Simulation summary

According to BEEF-vdW on rev-vdW-DF2 geometries, an ordered monolayer of the thiol C6H5F9S (R-SH → RS* + H*, R = 1H,1H,2H,2H-perfluorohexyl, H* on a surface anion) on bare wurtzite ZnO(10-10) (areal density 1.99 nm⁻², 1-molecule supercell) (remark: not checked against measurements) has a reaction energy per molecule (from the uncoated surface and the gas, negative if favourable) of -2.27 eV.